Simulation summary

the reaction Ru(Me-amd)2(CO)2* → Ru(Me-amd)(CO)2* + Me-amd* on Ru(0001) precovered with 5.0 O per nm², 1.59 nm² cell, Me-amd: N,N'-dimethylacetamidinate / RPBE//rev-vdW-DF2 (remark: the clean surface was searched harder than the layer) / coverage-induced shift of the transition-state energy from its clean-surface value, both relative to the gas phase: 1.59 eV
Ir(CH₂CHCH₂)(CO)₃(ads) → Ir(CH₂CHCH)(CO)₃(ads) + H(ads) on Ir(111) at an O precoverage of 7.4 nm⁻², 1.61 nm² of surface per periodic cell / rev-vdW-DF2 (remark: this method missed its lab check on clean surfaces' barriers; the barrier may be far too high, as the path may not begin at the reactant's lowest pose; the clean surface was searched harder than the layer) / coverage-induced shift of the transition-state energy from its clean-surface value, both relative to the gas phase: 2.00 eV